[optB86b-vdW on r2SCAN geometries] TiSi2 (space group Cmcm), Ir on Si's site, the lowest of the inequivalent sites (remark: not checked against measurements): defect formation energy of dissolved Ir, chemical potentials fixed by bulk Ir and bulk Si = -0.44 eV
[optB86b-vdW on r2SCAN geometries] MoC (space group P-6m2), Os on Mo's site, rich limits set by the pure elements or spontaneous vacancies, ignoring other compounds (remark: not checked against measurements): solution energy of Os under Mo-rich conditions, relative to bulk Os = 0.85 eV, solution energy of Os under C-rich conditions, relative to bulk Os = 0.40 eV
[RPBE on r2SCAN geometries] cubic tungsten mononitride (space group #221), Y_{W} center (remark: not checked against measurements): defect formation energy of dissolved Y, chemical potentials fixed by bulk Y and bulk W = 1.10 eV
[PBEsol on r2SCAN geometries] Ti (space group P63/mmc), interstitial Cr (remark: not checked against measurements): E_sol(Cr) vs. bulk Cr = 1.94 eV
[RPBE on r2SCAN geometries] hexagonal palladium silicide (space group #189), Cr_{i} center (remark: not checked against measurements): E_sol(Cr) vs. bulk Cr = 1.21 eV
[r2SCAN] tetragonal Ta4N3 (space group #139), F_{i} center, most stable position, F coordination: 5 Ta + 3 N, F precursor: HF, by-product: H2 (remark: not checked against measurements): energy of solution ΔE_sol (ZPE not included) = 2.86 eV, zero-point-corrected energy of solution ΔE_sol = 2.81 eV
[r2SCAN] WSi2 (space group I4/mmm), Bi on W's site, rich limits set by the pure elements or spontaneous vacancies, ignoring other compounds (remark: not checked against measurements; may not be converged with the cell's size): solution energy of Bi under W-rich conditions, relative to bulk Bi = 8.49 eV, solution energy of Bi under Si-rich conditions, relative to bulk Bi = 7.56 eV
[RPBE on rescaled r2SCAN geometries] Mo3Si (space group Pm-3n), interstitial Cl, most stable site, Cl taken from Cl2 gas (remark: not checked against measurements): energy of solution ΔE_sol (ZPE not included) = 7.55 eV, impurity solution energy after r2SCAN zero-point correction = 7.60 eV